Simulation summary

## clean Si(111)-2×2 with adatoms, band of the wag of PH2 bonded to Si (one mode per cell) at the reacting site after the step PH3(g) → PH2* + H* (at an adatom and the nearest rest atom (bare Si and bare Si)), 1.5 nm² per periodic cell
r²SCAN+rVV10 results
remark: not checked against measurements; this method's intensities are noisy on Si and Ge, and weak ones by twofold or more; the product may have lower forms
infrared intensity (per cell, field normal to the surface): 0.8 km/mol

## α-cristobalite SiO₂(101) surface with 4.9 single silanol groups per nm², band of the twist of SiH2 bonded to I and O (mixed with the rock of SiH2 bonded to I and O; one mode per cell) at the reacting site before the step O-SiH2I* + H2O → O-SiH2(OH)* + HI (earlier: SiH2I2 binds at O-H and loses I as HI), 1.6 nm² per periodic cell
rev-vdW-DF2 results
remark: not checked against measurements
infrared intensity (per cell, field normal to the surface): 6.8 km/mol